an O vacancy near the interface of amorphous HfO2 on amorphous In3GaZn2O8 (6.4 Å into the amorphous In3GaZn2O8 from interface 1) was studied in TASK (remark: one site in one model; the glass itself may hold the carrier; a lower structure may be missing; the same calculation in HSE06 missed its lab check), where its transition level above valence band of amorphous In3GaZn2O8 (+2/0) equals 1.86 eV.